Simulation summary

Rb$_2$HgO$_2$ [No. 139], F at the O position, substitution level 1/18; DFT-r2SCAN; net spin magnetization integrated over the cell: 1 Bohr magnetons; max. atomic spin moment m$_s$: 0.514 Bohr magnetons
Y$_5$Pd$_4$In(101) surface [No. 123], 13.7 Å thick film; rMS-RPBEl; WF: 3.52 eV
Cd$_6$ZnS$_4$Se$_3$ [No. 160], As at the S position (site 3 of 4), substitution level 1/12; DFT-HSE06; calculated largest gap near E$_F$: 1.338 eV; calculated gap between the highest occupied and lowest unoccupied levels: 0.000 eV
Mn$_2$NiAl$_3$ [No. 123]; DFT-PBEsol (remark: without LO-TO splitting); top zone-centre optical mode: 345 1/cm
In$_2$Ga$_3$Al$_2$P$_7$ [No. 160]; DFT-r2SCAN; heat of formation: -0.52 eV per atom
Zr$_3$IrRhAuZn$_3$ [No. 143], In at the Ir position, substitution level 1/6; DFT-HSE06 (remark: doubtful: it includes the strain energy of another functional's geometry); substitution energy: 1.54 eV
Na$_2$Tl$_6$TeBr$_7$ [No. 8], middle pair; PET-MAD-S 1.6 (machine-learned potential); E(pair) − E(isolated defects): -0.172 eV
Tl$_2$Te$_3$ [No. 12], Se at the Te position (4-fold site), substitution level 1/18; DFT-PBEsol; cell length a: 10.29 Å; unit-cell parameter b: 8.095 Å; c: 4.238 Å; average nearest-neighbor distance at the 4-coordinate dopant site: 2.887 Å; volumetric strain based on volume per atom: -1.112 %
4H-ZnS [P63mc], Cr substituting for Zn (site 1 of 2), 1 in 16; DFT-PBEsol; net spin magnetization integrated over the cell: 4 Bohr magnetons; max. atomic spin moment m$_s$: 3.270 Bohr magnetons
MgCdHg$_2$S$_4$ [No. 115]; DFT-PBEsol; excess enthalpy over a mechanical mixture of P$\bar{4}$m2 MgCd$_3$S$_4$ and P$\bar{4}$m2 MgHg$_3$S$_4$: 1.464 meV/atom
ZrPdGe [No. 62], Ti at the Zr position, 25% Ti doping; HSEsol; calculated gap between the highest occupied and lowest unoccupied levels: 0.000 eV
Ba$_2$IrO$_3$(001) surface [No. 71], 13.3 Å thick film; HSE03; calculated E$_g$: 0.00 eV